First-principles data

Crystal & Space group & Theory & Result \\
\hline
orthorhombic Y$_2$Ag$_2$Al & Immm & DFT-r2SCAN & resistivity times mean free path along worst axis 16.7 ×10⁻¹⁶ Ω m²; spin polarisation of current -7 % \\
rhombohedral Rb$_3$K$_3$MnBr$_8$ & R$\bar{3}$m & DFT-HSE06 & sizes of the largest moments within atomic spheres (Mn) 4.61 μB \\
orthorhombic Ti$_3$NbRu$_4$ & Pmmm & DFT-r2SCAN & absorption of a small sphere in water (400 to 700 nm) 6.4 μm²/μm³; absorption of a small sphere in water (700 to 1350 nm) 3.7 μm²/μm³ \\
monoclinic Na$_3$Sr$_2$NbSe$_6$ & C2/m & r2SCAN+rVV10 & volume 25.9 Å³/atom \\